First-principles data

PBEsol gives GaAgOS (space group P2_1/c) a softest optical mode frequency at q = 0 (negative if unstable) of -28.08 cm^-1.

LDA predicts that AlGeP(11-20) surface (space group P3m1) (5.9 Å thick layer) (remark: doubtful: it includes the strain energy of another functional's geometry) has a surface formation energy of 1.16 J/m².

HSE06 gives C substituting for N (next to 5 Hf and 1 Zr) in Hf3Zr2N4 (space group C2/m) (25% C) a density of electronic states g(E) within roughly 0.4 eV on either side of the Fermi level of 0.307 states/eV per atom.

PBEsol gives substitutional Nb on the Mo site in Chevrel phase Mo6CeS8 (on 1 of 12 sublattice sites) an energy of substitution of -0.14 eV.

r2SCAN predicts that substitutional Lu on the Ag site in chalcopyrite silver indium sulfide (space group I-42d) (with 25% lutetium) has a theoretical largest spacing between adjacent energy levels near the Fermi level of 0.406 eV and a theoretical energy gap between occupied and unoccupied states of 0.000 eV. When undoped AgInS2 (chalcopyrite, I-42d) is measured, the band gap is 1.9 eV (298 K, low-temperature form).

HSE06 gives Sc2Fe2CSn2 (space group C2/m) (remark: doubtful: it includes the strain energy of another functional's geometry) a ΔEf of -0.39 eV/atom.

HSE06 gives substitutional Hg on the Ga site (site 1 of 3) in Ga5Zr3 (space group Cmcm) (on 1 of 20 sublattice sites) a density of electronic states g(E) within roughly 0.4 eV on either side of the Fermi level of 0.313 states/eV per atom.

HSEsol predicts that the (100) surface of K2SnBr4 (space group C2/m) (18.6 Å film) has a theoretical energy gap of 3.13 eV.